DFT results

crystal & symmetry & system & theory & remark & result \\
\hline
monoclinic hafnium oxide & - & O vacancy paired with an Al-for-Hf substitution, charge -1, on the O site with 4 Hf at 2.14 to 2.25 Å & r2SCAN & such values missed their lab check & ΔEB(O 1s) relative to the perfect crystal (initial state, mean of 2 atoms 3.4 Å from the defect centre) -0.04 eV; initial-state shift in O 1s core-electron binding energy (ΔCEBE) from its perfect-crystal value, for a single atom 4.2 Å from the defect center -0.22 eV \\
alpha-quartz silica & No. 154 & Nb-for-Si substitution, charge +1 & r2SCAN & such values missed their lab check & ΔEB(O 1s) relative to the perfect crystal (initial state, mean of 4 atoms 1.8 Å from the defect centre) 1.90 eV; ΔEB(O 1s) relative to the perfect crystal (initial state, mean of 2 atoms 3.5 Å from the defect centre) 0.88 eV; O 1s BE(defective) − BE(pristine), initial state only, 2-atom mean for the lower-valued of 2 kinds of site at 3.6 Å from the defect centre 0.91 eV; initial-state O 1s core-level binding energy shift relative to the pristine crystal, averaged over 2 atoms at 3.6 Å from the defect center (higher value of 2 inequivalent site types at that distance) 0.98 eV; initial-state shift in O 1s core-electron binding energy (ΔCEBE) from its perfect-crystal value, for a single atom 4.0 Å from the defect center 0.66 eV \\
HfZrO4 & Pc & W on Hf's site next to a vacancy of Zr, polar orthorhombic phase, Hf and Zr in alternate (001) planes, charge -2 & r2SCAN & such values missed their lab check & initial-state shift in O 1s core-electron binding energy (ΔCEBE) from its perfect-crystal value, for a single atom 3.9 Å from the defect center -0.45 eV; initial-state shift in O 1s core-electron binding energy (ΔCEBE) from its perfect-crystal value, for a single atom 4.1 Å from the defect center -0.91 eV \\
α-alumina & No. 167 & Ga-for-Al substitution paired with a C-for-Al substitution, charge +1 & r2SCAN & such values missed their lab check & initial-state shift in O 1s core-electron binding energy (ΔCEBE) from its perfect-crystal value, for a single atom 4.1 Å from the defect center 0.56 eV \\
IGZO (InGaZnO₄) & No. 10 & Au-for-Ga substitution, Ga and Zn ordered in rows, charge 0 & r2SCAN & such values missed their lab check & ΔEB(O 1s) relative to the perfect crystal (initial state, mean of 2 atoms 2.0 Å from the defect centre, 3rd highest value among 3 kinds of site there) 0.38 eV; initial-state ΔEB(O 1s) w.r.t. perfect crystal (one atom at r = 2.0 Å from defect center, 2nd highest value of 3 site types at this r) 0.75 eV; oxygen 1s initial-state core-level shift (CLS) in binding energy with respect to the pristine crystal, for the one atom with the highest value among 3 inequivalent types 2.0 Å from the center of the defect 1.08 eV; initial-state shift in O 1s core-electron binding energy (ΔCEBE) from its perfect-crystal value, for a single atom 2.5 Å from the defect center -0.72 eV; initial-state shift in O 1s core-electron binding energy (ΔCEBE) from its perfect-crystal value, for a single atom 3.5 Å from the defect center 0.05 eV; initial-state shift in O 1s core-electron binding energy (ΔCEBE) from its perfect-crystal value, for a single atom 4.2 Å from the defect center -0.30 eV \\
m-zirconia & - & O interstitial, charge -2 & r2SCAN & such values missed their lab check & initial-state shift in O 1s core-electron binding energy (ΔCEBE) from its perfect-crystal value, for a single atom 0.0 Å from the defect center -1.15 eV; initial-state O 1s core-level binding-energy shift relative to the perfect crystal (single atom 2.4 Å from the defect center, lower value of the 2 inequivalent sites at that distance) -0.73 eV; initial-state ΔEB(O 1s) w.r.t. perfect crystal (one atom at r = 2.4 Å from defect center, higher-valued of 2 site types at this r) -0.56 eV; initial-state shift in O 1s core-electron binding energy (ΔCEBE) from its perfect-crystal value, for a single atom 2.5 Å from the defect center -0.51 eV; initial-state O 1s core-level binding-energy shift relative to the perfect crystal (single atom 2.6 Å from the defect center, lower value of the 2 inequivalent sites at that distance) -0.54 eV; initial-state ΔEB(O 1s) w.r.t. perfect crystal (one atom at r = 2.6 Å from defect center, higher-valued of 2 site types at this r) -0.37 eV \\